unpassivated (110) face of rutile-structured SnO₂, ordered monolayer of the carboxylic acid C12H22O2 (R-COOH → RCOO* + H*, R = undec-10-enyl, H* on a surface anion); optB88-vdW on rev-vdW-DF2 geometries (remark: not checked against measurements; sensitive to the slab's thickness; a small difference, which magnifies errors); differential reaction energy per molecule from 2.33 to 3.11 molecules/nm² (negative = favorable) -3.0 eV
bare wurtzite ZnO(10-10), ordered monolayer of the carboxylic acid C12H24O3 (R-COOH → RCOO* + H*, R = 11-hydroxyundecyl, H* on a surface anion); optB88-vdW on rev-vdW-DF2 geometries (remark: not checked against measurements; a small difference, which magnifies errors); differential reaction energy per molecule from 2.98 to 3.98 molecules/nm² (negative = favorable) -2.7 eV; differential reaction energy per molecule from 3.98 to 4.47 molecules/nm² (negative = favorable) -3.0 eV
bare Ni(111) substrate, ordered monolayer of the carboxylic acid C3H6O2 (R-COOH → RCOO* + ½ H2, R = ethyl); rev-vdW-DF2 (remark: not checked against measurements; a small difference, which magnifies errors); differential reaction energy per molecule from 3.85 to 4.81 molecules/nm² (negative = favorable) -1.1 eV; differential reaction energy per molecule from 4.81 to 5.50 molecules/nm² (negative = favorable) -0.3 eV
bare Al(111) substrate, ordered monolayer of the phosphonic acid C10H6F17O3P (R-PO(OH)2 → RPO3* + H2, R = 1H,1H,2H,2H-perfluorodecyl); BEEF-vdW on rev-vdW-DF2 geometries (remark: not checked against measurements; a thicker slab binds a little more weakly; a small difference, which magnifies errors); differential reaction energy per molecule from 2.42 to 2.90 molecules/nm² (negative = favorable) -4.0 eV; differential reaction energy per molecule from 2.90 to 3.63 molecules/nm² (negative = favorable) -3.5 eV